DFT-r2SCAN gives interstitial N at the coincidence interface of RuAl(110) with N-terminated TiN(111) (one solute atom per 1.64 nm², matched at 13:21 surface cells, rotated by 11.3°, TiN strained by 1.7% and -1.2%) (remark: not checked against measurements; an idealized interface, with no sites tried inside the TiN) a minimum segregation energy over all sites, referenced to an interstitial site in bulk RuAl (negative = attractive) of -0.19 eV.

rev-vdW-DF2 on r2SCAN+rVV10 geometries predicts that the reaction Si-O + H2O → Si-OH + H-O of one molecule with one Si-O bond in phosphorus-doped oxide (PSG) with 1 P per 8 Si (Si₃₂P₄O₇₄ cell) (at the bond with the lowest transition state found) (remark: barely checked against measurements; the glass is a bond-switching model; probably about 0.2 eV too low, to judge by coupled cluster on molecules) has a barrier height from the molecule's lowest-energy configuration adjacent to the bond of 0.73 eV.

ωB97M-V/SMD//B3LYP-D4 gives the aqueous cleavage of the In-O bond of In(OH)2(H2O)-OGa(OH)2(H2O) (a cluster model of an oxide of In, Ga, Zn or Sn, such as IGZO or ITO) by HCl (3 further explicit waters, etchant at 1 mol/L, its parts already together, a path on which the metal first binds the new group) (remark: this method missed its lab check; the change with temperature is unreliable; the metal has fewer neighbors than in many solids, so may react far more easily than its film; the metal may hold too few waters; ωB97M-V's barriers on metals are below measured ones; forms with a further bridge, which can be much lower, were left out) a Gibbs free energy barrier at 80 °C (largest rise from the reactants or any preceding minimum) of 39.7 kJ mol⁻¹ and a per-bond log10 TST rate (rate in s⁻¹) for 1 M preassociated etchant at T = 80 °C of 7.0.

HSE06 ΔSCF on r2SCAN+rVV10 geometries gives a Zr atom (bonded to 4 N) of gaseous tetrakis(ethylmethylamido)zirconium (Zr(NEtMe)4) (isolated molecule) (remark: its lab check passed, but lacked some of these elements; its calibration, in a metal, may not carry over; less sure for a transition metal in a compound) a Zr 3d5/2 BE (vs. E_vac, one-point calibration to experiment) of 185.15 eV.

PBEsol + dilute-defect thermodynamics gives tetragonal tantalum trialuminide [No. 139] (0.2 at.% excess Ta, D022 structure) (remark: the same calculation in r2SCAN missed its lab check on diffusion in compounds; a lower path may exist) a Q_2V,eff (∥ c, 300 °C), E_f,2V + E_m,2V of 6.86 eV.

r2SCAN+rVV10 predicts that Si-substituted Pca2₁ ZrO₂, 6.25% of cation sites ((001) film at -2% biaxial strain, one quasi-random Zr30Si2O64 cell) has an effective coordination of Si atoms of 4.9, a d_mean(Si), bond length of 1.735 Å, an effective coordination of Zr atoms of 6.5, a d_mean(Zr), bond length of 2.122 Å, an effective coordination of O atoms of 3.1 and a d_mean(O), bond length of 2.075 Å.

harmonic transition-state theory on r2SCAN+rVV10//rev-vdW-DF2 gives the reaction SiCl* + H* → HCl* + Si* on Co/Si-terminated CoSi(100) precovered with 16.2 Si per nm² (1.17 nm² cell) (remark: the same calculation in rev-vdW-DF2 missed its lab check on clean surfaces' barriers; the surface itself rearranges; the layer rearranges into a lower form than its reference; an adsorbed state may be short-lived; the barrier may be far too high, as the path may not begin at the reactant's lowest pose; the layer is metastable; the slab's lower magnetic state isn't used) a log10 of the forward rate coefficient in s⁻¹ per surface site at 200 °C, for unit coverages of the reactants of -16.5, a log10 of the forward rate coefficient in s⁻¹ per surface site at 300 °C, for unit coverages of the reactants of -11.3 and a log10 of the forward rate coefficient in s⁻¹ per surface site at 400 °C, for unit coverages of the reactants of -7.6.

rev-vdW-DF2//r2SCAN+rVV10 predicts that an initially bare amorphous InGaZnO₄ slab with 0.9 O/nm² removed and 2 F added in place of each (1.16 nm² cell) (remark: one patch of a glass that a learned potential made) has a change in the vacuum level from the unmodified surface, with potentials aligned deep in the slab of -0.34 eV.

ωB97M-V/C-PCM//B3LYP-D4 predicts that the aqueous reaction Si(NHSiH₃)F₂-NHSiH₃ + OH⁻ (Si–N scission, SiN_x cluster model) (3 further explicit waters, etchant at 1 mol/L, associative path) (remark: this method missed its lab check; the change with temperature is unreliable; ωB97M-V's Si-N barriers are far below those from measured etch rates) has a log10 of the Eyring rate constant per bond (s⁻¹) at 80 °C and 1 M etchant of 4.8.

DFT-r2SCAN gives a Ga atom (bonded to 4 O; 3.55 Å from the defect) at an O vacancy holding two H (charge +2; as one H on metal and a hydroxyl; the missing O was bonded to 2 Ga and 1 Zn; nearest metals Ga at 1.8 Å, Ga at 1.9 Å, Zn at 2.1 Å, Ga at 2.5 Å and Ga at 3.7 Å) in amorphous In-Ga-Zn oxide (In:Ga:Zn = 2:1:1) (remark: not checked against measurements; a learned potential made the glass; without the cell's charged background, about 0.2 eV higher per unit of positive charge; with the core hole its sign may differ) an initial-state contribution to the Ga 1s binding energy shift from the average over Ga atoms in the defect-free film of -0.12 eV and a Ga 1s binding energy shift without final-state effects, relative to the same atom in the absence of the defect of -0.10 eV.

r2SCAN+rVV10 gives tetrakis(dimethylamido)hafnium adsorbed on a full inhibitor layer of acetylacetone (enol) (bound by Hacac → C5H7O2* + ½ H2; 2.7 per nm²) on clean (111) facet of Cu (1.48 nm² cell) (remark: not checked against measurements; includes a rearrangement of the surface; the inhibitors move aside, over an unknown barrier) a molecular ΔE_ads (negative for binding) of -1.17 eV.

DFT (LDA) gives orthorhombic Pca2₁ ZrO₂ (clamped to the polar phase's (111) plane at -1% biaxial strain, in its own lowest orientation) (remark: not checked against measurements) a ΔE relative to the polar Pca2_1 film of -0.1 meV per formula unit.